First-principles data

LaGaO3 [Imma], neutral Ga-on-La antisite, 30-atom cell, from the pure elements by SevenNet-0 (machine-learned potential) => formation energy 5.96 eV
AlIMg2N2 [I-4m2], neutral Mg_Al, 30-atom cell, from the pure elements by DFT-PBEsol => formation energy 0.91 eV
AlGa2In2P5 [Cm], neutral V_P (next to 1 Al, 2 Ga and 1 In), 30-atom cell, from the pure elements by DFT-PBEsol => formation energy 3.22 eV
CGeSiSn [R3m], neutral Ge_Si, under -2% of biaxial strain in the (0001) plane (on the ordered crystal's own axes), 28-atom cell, from the pure elements by optB88-vdW (remark: doubtful: it includes the strain energy of another functional's geometry) => formation energy 0.55 eV
YPtBi (yttrium platinum bismuthide) [F-43m], neutral V_Y, 24-atom cell, from the pure elements by DFT-r2SCAN (remark: doubtful) => formation energy 4.44 eV
NaH6Al3Se2O14 [R-3m], neutral H vacancy, 26-atom cell, from the pure elements by SevenNet-0 (machine-learned potential) => formation energy 3.26 eV
ordered Sn0.25Si0.75O2 [C2/m], neutral V_Si (site 2 of 2), 48-atom cell, from the pure elements by DFT-PBEsol => formation energy 13.95 eV
rocksalt strontium oxide, neutral Sr_i, 32-atom cell, Sr-rich by DFT-PBEsol => formation energy 6.37 eV
SSb4Se3Te2 [P1], neutral Se_Te (site 2 of 2), 30-atom cell, from the pure elements by DFT (LDA) (remark: doubtful: it includes the strain energy of another functional's geometry) => formation energy -0.05 eV
ordered Zr0.25Ti0.75Si [Pm], neutral Zr_Ti (site 2 of 3), 32-atom cell, from the pure elements by PET-OMat-S (machine-learned potential) => formation energy -0.11 eV
AlN (aluminum nitride), neutral V_Al, 36-atom cell, Al-rich by r2SCAN+D3(BJ) (remark: doubtful: it includes the strain energy of another functional's geometry) => formation energy 9.72 eV
zincblende aluminum phosphide [F-43m], neutral Li_i, 54-atom cell, P-rich by RPBE (remark: doubtful: it includes the strain energy of another functional's geometry) => formation energy 0.49 eV
orthorhombic dicalcium silicide, neutral V_Ca (3-fold site), 24-atom cell, Ca-rich by DFT-r2SCAN => formation energy 2.89 eV
MAX-phase CGaMo2, neutral V_Mo, 32-atom cell, from the pure elements by DFT-r2SCAN (remark: doubtful: it includes the strain energy of another functional's geometry) => formation energy 0.94 eV
ordered Zr0.5Ti0.5H [P-4m2], neutral V_H (next to 4 Ti), 32-atom cell, from the pure elements by DFT (LDA) (remark: doubtful: it includes the strain energy of another functional's geometry) => formation energy 1.39 eV
ordered Sc0.6In0.4N [C2/m], neutral Sc_In, 30-atom cell, from the pure elements by DFT-PBE => formation energy -4.50 eV
Ga5P2As3 [Cm], neutral As vacancy (site 1 of 2), 30-atom cell, from the pure elements by DFT-r2SCAN => formation energy 3.79 eV
CdHgSeTe [P3m1], neutral V_Se, 36-atom cell, from the pure elements by DFT-PBE (remark: doubtful: it includes the strain energy of another functional's geometry) => formation energy 0.96 eV
ordered In0.5Ga0.5N [P3m1], neutral V_N (site 3 of 6), 36-atom cell, from the pure elements by PET-OMat-S (machine-learned potential) => formation energy 0.75 eV
AlAs2FeO6 [R3m], neutral O_i, 40-atom cell, from the pure elements by DFT-PBEsol => formation energy -0.03 eV
ordered GaTe0.5Se0.5 [R3m], neutral V_Ga (next to 1 Ga and 3 Te), 28-atom cell, from the pure elements by MACE-MPA-0 (machine-learned potential) (remark: doubtful: it includes the strain energy of another functional's geometry) => formation energy 1.81 eV
Hf2SnS6, neutral Hf vacancy in a sheet, 27-atom cell, from the pure elements by DFT-PBEsol => formation energy 6.97 eV
CoIrSi4 [R-3m], neutral Co_i, 24-atom cell, from the pure elements by DFT-PBE (remark: doubtful: it includes the strain energy of another functional's geometry) => formation energy 0.14 eV
IrCu5Al6 [Pmmm], neutral Cu vacancy (next to 8 Al), 24-atom cell, from the pure elements by DFT-r2SCAN => formation energy 0.10 eV